Simulation summary

Q: What does DFT (r2SCAN) give for RaSr2PdO5 [#71] (+1.6% uniaxial strain along [010])?
A: The volume is 16 Å³/atom.

Q: What does HSEsol give for LuAgSe2 [#113]?
A: The calculated band gap is 1.8 eV.